compound; system; functional; remark; result
La/V co-substituted Pca2₁ Hf0.5Zr0.5O2 (La on 9.38% of cation sites, V on 9.38% of cation sites); zero external stress, one Hf13Zr13La3V3O64 SQS supercell, one domain, index 1 for the long axis and 3 for the polar axis, pointing along P relative to fluorite; DFT (r2SCAN); "not checked against measurements; the polar phase is strongly distorted; uncertain, as one strain is very soft; functionals disagree widely"; piezoelectric constant d33 -57.8 pm/V
polar orthorhombic (Pca21) Hf0.5Zr0.5O2 with Ca on 6.25% of the cation sites and Ta on 12.5% of the cation sites; stress-free, one quasi-random Hf13Zr13Ta4Ca2O64 cell, single domain, axis 1 the long one and 3 along the polarization as counted from fluorite; DFT (PBEsol); not checked against measurements; "piezoelectric constant d33 -2.7 pm/V; piezoelectric constant d31 -3.2 pm/V; piezoelectric constant d32 -2.2 pm/V; piezoelectric constant d15 -2.2 pm/V; piezoelectric constant d24 10.0 pm/V; piezoelectric constant d33,f of a clamped film (along c) -4.44 pm/V"
wurtzite GaN with Be on 4.17% of the cation sites and Si on 4.17% of the cation sites; stress-free, one quasi-random Ga44Be2Si2N48 cell, single domain; hybrid DFT (HSE06); the same calculation in r2SCAN+rVV10 missed its lab check; "piezoelectric constant d33 2.4 pm/V; piezoelectric constant d31 -1.2 pm/V; piezoelectric constant d15 -2.6 pm/V; piezoelectric constant d33,f of a clamped film (along c) 1.80 pm/V"
Mg-doped polar orthorhombic (Pca2_1) ZrO2 with Mg on 3.12% of cation sites, compensating vacancies on 1.56% and uncompensated vacancies on 3.12% of the O sites; zero external stress, one Zr31MgO61 SQS supercell, one domain, index 1 for the long axis and 3 for the polar axis, pointing along P relative to fluorite; DFT (r2SCAN); "not checked against measurements; functionals disagree widely"; "piezoelectric constant d33 -2.4 pm/V; piezoelectric constant d33,f of a clamped film (along c) -3.45 pm/V"
wurtzite ZnS with Cd on 8.33% of the cation sites; stress-free, one quasi-random Zn44Cd4S48 cell, single domain; hybrid DFT (HSE06); not checked against measurements; "piezoelectric constant d33 2.2 pm/V; piezoelectric constant d31 -1.3 pm/V; piezoelectric constant d15 -3.7 pm/V; piezoelectric constant d33,f of a clamped film (along c) 1.32 pm/V"
polar orthorhombic Hf0.5Zr0.5O2 (space group 29) with cation-site Ho at 12.5% and compensating O vacancies on 3.12% of the O sublattice; zero external stress, one Hf14Zr14Ho4O62 SQS supercell, one domain, index 1 for the long axis and 3 for the polar axis, pointing along P relative to fluorite; hybrid DFT (HSE06); "not checked against measurements; functionals disagree widely"; "piezoelectric constant d33 -0.4 pm/V; piezoelectric constant d33,f of a clamped film (along c) -1.00 pm/V"
wurtzite polymorph of Zn0.67Mg0.33O with Se substituting for 4.17 of every 100 anions; unstressed single-domain crystal, disorder represented by a single Zn32Mg16O46Se2 quasirandom cell; hybrid DFT (HSE06); the same calculation in r2SCAN+rVV10 missed its lab check; "piezoelectric constant d33 13.0 pm/V; piezoelectric constant d31 -5.8 pm/V; piezoelectric constant d15 -9.0 pm/V; piezoelectric constant d33,f of a clamped film (along c) 7.14 pm/V"
Mg/Nb co-substituted Pca2₁ HfO2 (Mg on 3.12% of cation sites, Nb on 6.25% of cation sites); zero external stress, one Hf29Nb2MgO64 SQS supercell, one domain, index 1 for the long axis and 3 for the polar axis, pointing along P relative to fluorite; DFT (LDA); not checked against measurements; "piezoelectric constant d33 -2.5 pm/V; piezoelectric constant d31 -1.8 pm/V; piezoelectric constant d32 -1.9 pm/V; piezoelectric constant d15 -1.9 pm/V; piezoelectric constant d24 7.7 pm/V; piezoelectric constant d33,f of a clamped film (along c) -3.75 pm/V"
polar Pca2₁ phase of Hf0.5Zr0.5O2 doped with C on 3.12% of anion sites and compensated by vacancies on 3.12% of O sites; zero external stress, one Hf16Zr16C2O60 SQS supercell, one domain, index 1 for the long axis and 3 for the polar axis, pointing along P relative to fluorite; DFT (r2SCAN); not checked against measurements; "piezoelectric constant d33 -0.4 pm/V; piezoelectric constant d31 -2.3 pm/V; piezoelectric constant d32 -1.8 pm/V; piezoelectric constant d15 -1.1 pm/V; piezoelectric constant d24 10.9 pm/V; piezoelectric constant d33,f of a clamped film (along c) -1.68 pm/V"
wurtzite GaN with 25% Be and 25% Ge on the cation sublattice; unstressed single-domain crystal, disorder represented by a single Ga24Be12Ge12N48 quasirandom cell; DFT (r2SCAN); the same calculation in r2SCAN+rVV10 missed its lab check; "piezoelectric constant d33 1.4 pm/V; piezoelectric constant d31 -0.7 pm/V; piezoelectric constant d15 -1.3 pm/V; piezoelectric constant d33,f of a clamped film (along c) 1.11 pm/V"
Si/Ce co-substituted Pca2₁ HfO2 (Si on 3.12% of cation sites, Ce on 3.12% of cation sites); zero external stress, one Hf30SiCeO64 SQS supercell, one domain, index 1 for the long axis and 3 for the polar axis, pointing along P relative to fluorite; hybrid DFT (HSE06); "not checked against measurements; uncertain, as one strain is very soft"; "piezoelectric constant d33 -2.1 pm/V; piezoelectric constant d31 -6.9 pm/V; piezoelectric constant d32 -1.6 pm/V; piezoelectric constant d15 -4.7 pm/V; piezoelectric constant d24 26.9 pm/V"
Ge/Sn co-substituted Pca2₁ ZrO2 (Ge on 6.25% of cation sites, Sn on 6.25% of cation sites); zero external stress, one Zr28Ge2Sn2O64 SQS supercell, one domain, index 1 for the long axis and 3 for the polar axis, pointing along P relative to fluorite; hybrid DFT (HSE06); "not checked against measurements; the polar phase is strongly distorted; uncertain, as one strain is very soft"; "piezoelectric constant d33 -38.0 pm/V; piezoelectric constant d31 -99.6 pm/V; piezoelectric constant d32 5.1 pm/V; piezoelectric constant d15 -204.5 pm/V; piezoelectric constant d24 9.0 pm/V"